kawazulite (Bi2Te2Se), 2D sheet, 1-layer slab by vdW-DF2 => E_vac − E_CBM 4.88 eV
Sc2GaN3 [P-3m1], (10-10) surface, 5.5 Å film by PBEsol => E_vac − E_CBM 3.41 eV
Sb2Se3, neutral Se vacancy (3-fold site) in a sheet, 35-atom cell by HSE06@PBE (remark: doubtful) => E_vac − E_CBM 4.35 eV
ordered Cd0.6Zn0.4S0.6Se0.4 (11-20) surface [R3m], film thickness 6.1 Å by PBEsol => E_vac − E_CBM 4.00 eV
TiO2-II (001) surface, film thickness 4.9 Å by PBE+U => E_vac − E_CBM 4.16 eV; vs observed: TiO2 (rutile, P42/mnm): electron affinity 4 eV (single crystal, vacuum-reduced n-type, derived using Au work function 4.9 eV, Au Schottky barrier height)
MoSSe [Pnma], sheet, 3 layers by HSE06@PBE => E_vac − E_CBM 3.72 eV
CsI3 (001) surface [Pnma], film thickness 15.1 Å by r2SCAN => E_vac − E_CBM 4.04 eV
Cs2SnI6 [Fm-3m], (111) surface, 7.0 Å film by PBEsol => E_vac − E_CBM 5.13 eV